Simulation summary

Within r2SCAN, at 300 K with vibrations, Ca4TiGe3N8 (space group P-4, tetragonal) is found to have a mean atomic volume at T = 300 K (r²SCAN, lattice vibrations included) of 13.62 A^3/atom.

Within r2SCAN, at 300 K with vibrations, Mo6Be2C7 (space group R-3m, rhombohedral) is found to have a mean atomic volume at T = 300 K (r²SCAN, lattice vibrations included) of 9.63 A^3/atom.